DFT results

Calculations on N$_{Si}$ in orthorhombic MgSiN$_2$ with r2SCAN with HSE06 band edges yield an unpaired electron count at charge +1 of 0.00, an unpaired electron count at charge 0 of 1, an unpaired electron count at charge -1 of 0.00, an unpaired electron count at charge -2 of 1 and an unpaired electron count at charge -3 of 0.00.

With r2SCAN with HSE06 band edges, we obtain for Hf on Y's site in Y2Hf2O5Se2 (space group I4/mmm) (remark: further charges may be stable) an unpaired electron count at charge +1 of 0.00 and an unpaired electron count at charge 0 of 1.

Calculations on N vacancy in Al7BN8 (space group Cm) (site 2a at 0.42 0 0.67) with r2SCAN with HSE06 band edges yield an unpaired electron count at charge +3 of 0.00, an unpaired electron count at charge +2 of 1, an unpaired electron count at charge +1 of 0.00, an unpaired electron count at charge 0 of 1 and an unpaired electron count at charge -1 of 0.00.

With r2SCAN with HSE06 band edges, we obtain for Nb$_{Hf}$ in Sr$_2$Hf$_3$O$_8$ (space group C2/m, monoclinic) (site multiplicity 4, Wyckoff letter h, frac. coords 0 0.26 0.5) an unpaired electron count at charge +1 of 0.00, an unpaired electron count at charge 0 of 1, an unpaired electron count at charge -1 of 2 and an unpaired electron count at charge -2 of 3.